Simulation summary

According to HSEsol, the (010) surface of InAlN2 (Pna21) (16.6 Å film) has a theoretical VBM–CBM gap of 2.51 eV. Experiment gives Al0.5In0.5N (alloy, wurtzite, P63mc) an optical gap of 2.56 eV (film, sputtered on sapphire, degenerate n-type 10^20-10^21 cm-3, Burstein-Moss shifted). At the DFT-HSE06 level, the (110) surface of Ag3CuAl3 (I4mm) (6.3 Å film) (remark: doubtful) shows an electronic density of states near the Fermi level (within about 0.2 eV) of 0.275 states/eV per atom. At the mTASK level, the tetragonal thulium vanadate (100) surface (I41/amd, tetragonal) (7.1 Å thick film) shows a total magnetic moment per atom of 0.33 μ_B/atom. At the DFT (LDA) level, tetragonal FeCo4Ni4 (I4/mmm, tetragonal) (remark: doubtful: it includes the strain energy of another functional's geometry) shows a ΔHf of 0.02 eV atom⁻¹.